DFT results

r2SCAN+rVV10 run on La6Sb2TeS3 in C2/m finished: colour CIELAB (L*) = 58, colour CIELAB (a*) = -3, colour CIELAB (b*) = -7, colour CIELAB (C*) = 7
r2SCAN meta-GGA run on SrMgPtAg in R3m finished: colour CIELAB (L*) = 80, colour CIELAB (a*) = 0.00, colour CIELAB (b*) = 14, colour CIELAB (C*) = 14
r2SCAN meta-GGA run on Sn3AsP2 in I4/mmm finished: colour CIELAB (L*) = 87, colour CIELAB (a*) = -3, colour CIELAB (b*) = -1, colour CIELAB (C*) = 3
r2SCAN meta-GGA run on Ir4Ga3Al in P4/mmm finished: colour CIELAB (L*) = 73, colour CIELAB (a*) = 2, colour CIELAB (b*) = 3, colour CIELAB (C*) = 4